DFT results

monoclinic hafnium oxide, complex formed by a scandium-on-hafnium substitution and a tungsten-on-hafnium substitution (Sc_Hf–W_Hf), charge 0, spin 1/2, about C1 symmetry, nucleus: O with 1 W at 1.98 Å, 1 Hf at 2.06 Å and 1 Sc at 2.09 Å, 1.98 Å from the atom with the most spin | r2SCAN on HSE06 geometries | oxygen-17 quadrupole coupling constant (QCC) -2.60 MHz | spin-up minus spin-down electron count in the atom's Voronoi cell 0.031 electrons
(101)-oriented alpha-cristobalite SiO2 with 4.9 Q3 Si-OH surface sites per nm², band of the Si-O stretch of O bonded to Ru and Si (one mode per cell) at the reacting site after the step O-H* + RuCp2 → O-Ru(C5H5)* + CpH, 1.6 nm² cell | PBEsol (remark: not checked against measurements; the product may have lower forms) | infrared band strength per cell for out-of-plane polarisation 160 km/mol